GGA-PBEsol run on wurtzite GaN co-doped with Li (8.33% of cation sites) and Ti (16.7% of cation sites), stress-free, one quasi-random Ga36Ti8Li4N48 cell, single domain (remark: not checked against measurements) finished: piezoelectric constant e33 = 1.06 C m⁻², piezoelectric constant e31 = -0.34 C m⁻², piezoelectric constant e15 = -0.20 C m⁻², effective e31 of a clamped film = -0.71 C m⁻²
DD-r2SCAN run on beta-Si3N4 (P63/m), Mg on Si's site next to Si on N's site, on the N site with 3 Si neighbours at a mean 1.73 Å, net spin 1 μB at charge +2 and 0 μB at charge +1, in a metastable form at charge +2 (remark: such values missed their lab check) finished: Eem^vert (e⁻ capture, initial q = +2) = 3.53 eV, vertical defect-to-conduction-band transition energy, initial charge +1 = 5.97 eV, vertical emission energy for radiative capture of a hole by the defect in charge state +1 = 0.98 eV, vertical absorption energy for exciting a valence band electron to the defect at charge +2 = 3.43 eV
rev-vdW-DF2 run on solid Al2Ni(acac)4(OiPr)4, molecular crystal, space group Ccce, 2 formula units per primitive cell (remark: this method missed its lab check on differences between like compounds; probably too high, as the crystal has no thermal expansion or disorder; a very soft mode may overstate the entropy and pressure) finished: entropy of sublimation at 298 K and 1 bar = 319 J/(mol K)
HSE06 (relaxed in HSE06) + transition-state theory with r2SCAN prefactors run on V_O+H complex in a-InWO with In:W = 14:1, mean over sites (remark: a learned potential made the glass; not checked against measurements; only 6 of 12 sites gave a value; in r2SCAN it would probably ionise first at most sites) finished: log₁₀ Γ (Γ in s⁻¹), minimum-barrier hop from metal-bonded H to hydroxyl, charge +1, T = 100 °C = -3.8, log₁₀ Γ (Γ in s⁻¹), minimum-barrier hop from metal-bonded H to hydroxyl, charge +1, T = 250 °C = 1.0, log₁₀ Γ (Γ in s⁻¹), minimum-barrier hop from metal-bonded H to hydroxyl, charge +1, T = 400 °C = 3.8
r2SCAN+rVV10 run on polar orthorhombic (Pca21) HfO2 with La on 6.25% of the cation sites and Nb on 6.25% of the cation sites, clamped to the polar phase's (001) plane at -2% biaxial strain, in its own lowest orientation, one quasi-random Hf28La2Nb2O64 cell (remark: not checked against measurements) finished: computed Eg (counting any defect levels) = 3.46 eV
PBE0-D3(BJ)//ωB97X-D3(BJ) run on gas-phase protolysis TaH3Cp2 + HCOOH → TaH2(HCOO)Cp2 + H2 (remark: the same calculation in ωB97M-V missed its lab check on activation energies) finished: activation enthalpy ΔH‡ at 298 K for the singlet pathway from isolated reactants = 88.8 kJ/mol
rev-vdW-DF2//r2SCAN+rVV10 run on clean GaN:Sc (10-10) (one Sc on the closest like outermost-layer site not bonded to the site of interest), reaction Ga(CH3)3(g) → Ga(CH3)2* + CH3* (dissociative adsorption; Ga(CH3)2 goes to the N atom and CH3 to the Ga atom) at two bonded surface atoms (bare Ga and bare N), 1.32 nm² cell (remark: not checked against measurements) finished: adsorption energy before reaction (negative if bound) = -1.70 eV, energy change on going from the separated reactants to the product = -2.26 eV
r2SCAN+rVV10 run on bare NiSi(010), in the setting Pnma, whose b is the shortest axis, surface Ni atom (bonded to 4 Si, and to Cl of the adsorbate; 0.2 Å above the adsorbate-free surface's top heavy atom) beside intact adsorbed InCl3, coverage 0.89 per nm² (remark: the thin slab distorts; the surface is metastable, as it has a lower form; partly dissociated, with a bond stretched by over 18%; at best metastable, as a reacted form is lower) finished: minimum Ni–Si bond length = 2.25 Å, Ni-Si bond length (max) = 2.37 Å, Ni(surface)-Cl(adsorbate) bond distance = 2.34 Å